Simulation summary

Task: estimate the r²SCAN+rVV10 result for SrTiSi2O7 (Cmcm).
Answer: formation energy -3.3 eV atom⁻¹

Q: What does r²SCAN+rVV10 give for Rb3GaSe3 (C2/m, #12)?
A: The formation energy is -1.3 eV atom⁻¹.